First-principles data

## FeOBr (P2/c, No. 13), neutral O(i), supercell of 24 atoms
r²SCANh results
calculated largest spacing between adjacent energy levels near the Fermi level: 2.334 eV
calculated E_LUMO − E_HOMO: 2.334 eV
total magnetic moment per cell: 0.000 μ_B
maximum spin magnetic moment on a single atom: 4.000 μ_B

## KSrNb2O6F (Immm), Ta substituting for Nb, 1 in 8
r²SCAN results
lattice parameter a: 3.860 Å
unit cell dimension b: 7.682 Å
lattice parameter c: 22.43 Å
average distance from the dopant site to its 5 nearest neighbors: 1.945 Å
atomic volume change ΔΩ/Ω_0: 0.021 %

## Sc3IrGa3 (C2/m, No. 12), neutral V(Sc) (9-fold site), 42-atom cell, μ_i = μ_i(pure element)
r²SCAN+D3(BJ)-ATM+SOC results
remark: doubtful: it includes the strain energy of another functional's geometry
formation energy E_f: 3.57 eV

## Zr8Pd5Pt3Sn2Ge2Si4 (Cm, No. 8)
r²SCAN0 results
E_mix (ref. Zr4Pt4SnGeSi2 and Zr4Pd4SnGeSi2, both Pm): -0.865 meV/atom

## ordered Sr0.75Ca0.25S (P4/mmm, No. 123), N(S) (next to 6 Sr), on 1 of 16 sublattice sites
r²SCAN+D4 results
total magnetic moment per cell: 1 μ_B
maximum spin magnetic moment on a single atom: 0.869 μ_B

## ordered Zr0.75Ti0.25As (P3m1, No. 156), (11-20) facet, 5.6 Å slab
MACE-MPA-0 (machine-learned potential) results
surface energy: 1.35 J/m^2

## Ba5LaO6 (C2/m, No. 12), neutral V(Ba) (site 3 of 3), supercell of 36 atoms
HSE results
DOS within ~0.4 eV of E_F: 0.107 states/eV per atom

## La2AgAu3Sn4 (P-4m2), neutral Au-on-La antisite, 30-atom cell
r²SCAN+SOC results
DOS within ~0.4 eV of E_F: 0.357 states/eV per atom

## Mg3Hf3Zr (P6_3/m, No. 176), neutral V(Hf), supercell of 28 atoms
r²SCAN results
DOS within ~0.4 eV of E_F: 0.821 states/eV per atom

## Ca3Sc3ZnS8 (R-3m, No. 166), neutral S(i), supercell of 60 atoms
r²SCAN results
maximum host-atom displacement: 0.403 Å

## Ni2SnSb (P-6m2, No. 187), (11-20) facet, 9.8 Å slab
vdW-DF results
remark: doubtful: it includes the strain energy of another functional's geometry
surface energy: 1.04 J/m^2

## InAlBSb3 (Cm)
r²SCAN results
lattice parameter a: 14.07 Å
unit cell dimension b: 4.184 Å
lattice parameter c: 6.095 Å
volumetric mass density: 5.315 g/cm³
mean distance to the closest neighbouring atom: 2.457 Å
interaxial angle β in the conventional cell: 115.6 deg

## YNi4Sb2 (P42/mnm), (001) surface, 10.0 Å film
r²SCAN results
mean distance to the closest neighbouring atom: 2.539 Å
separation of the film's two opposite outermost atomic planes: 8.507 Å
minimum distance between any two atoms: 2.422 Å

## Zr4Mn (I4/m), (100) surface, 11.7 Å film
r²SCAN results
WF: 3.45 eV

## HfTa2Mn3, (110)-oriented film, ca. 9 Å thick, outermost manganese exchanged for rhenium
r²SCAN results
WF: 4.93 eV

## FeAl6Ge2 (P-62m, No. 189), (10-10) facet, 11.7 Å slab
HSE12 results
remark: doubtful: it includes the strain energy of another functional's geometry
surface energy: 0.69 J/m^2

## V12MnAl3 (Pmmm, No. 47), neutral Vac(Al) (site 2 of 2), 32-atom cell, μ_i = μ_i(pure element)
HSE results
remark: doubtful: it includes the strain energy of another functional's geometry
formation energy E_f: 4.08 eV

## BaPtGa (P4/nmm, No. 129), (100) facet, 9.3 Å slab
r²SCAN results
DOS within ~0.2 eV of E_F: 0.595 states/eV per atom

## Pt5Pd2Zn (I4/mmm, No. 139), Ir(Pt) (next to 8 Pt and 4 Zn), on 1 of 25 sublattice sites
r²SCAN results
substitution energy E_sub: 0.40 eV

## RuAgCu2, (11-20)-oriented film, ca. 8 Å thick, outermost silver exchanged for magnesium
GGA-PBEsol results
mean distance to the closest neighbouring atom: 2.475 Å
vertical distance between the top and bottom atoms: 7.153 Å
first-neighbor distance from a substitutional site to the film's host atoms: 2.643 Å

## La5Sn3Br (P6_3/mcm, No. 193), neutral V(Br), supercell of 36 atoms
GGA-PBEsol results
DOS within ~0.4 eV of E_F: 0.946 states/eV per atom

## Ca2SnTe3 (P-3m1, No. 164), (11-20) facet, 4.5 Å slab
r²SCAN results
conduction band minimum below the vacuum level: 2.60 eV

## CaHf4S8 (R-3m), Nb substituting for Hf (site 1 of 2), 1 in 8
OFR2 results
DOS within ~0.4 eV of E_F: 0.314 states/eV per atom

## CsLuTe2 (P6_3/mmc, No. 194), (11-20) facet, 6.6 Å slab
HSE results
calculated energy band gap: 1.95 eV